Simulation summary

optB88-vdW+U predicts that VTe$_2$ (P$\bar{6}$m2) (under biaxial strain of -1% in the (0001) plane) has a net magnetization of 0.44 μB/atom.

PBEsol+SOC predicts that Co$_3$RuSc$_2$ (R$\bar{3}$m) has a density of states N(E) averaged over approximately E$_F$ ± 0.2 eV of 1.193 states/eV per atom, a maximum site-projected spin moment of 0.793 μ_B and a maximum absolute site-resolved orbital moment m$_{orb}$ of 0.058 μ_B.

TASK gives ordered Sc$_{0.25}$In$_{0.5}$Al$_{0.25}$N (Cmmm) an electron effective mass m* of 0.19 m_0.

r2SCAN+SOC predicts that Al$_3$BN$_2$P$_2$ (P3m1) has a density of states N(E) averaged over approximately E$_F$ ± 0.2 eV of 0.035 states/eV per atom.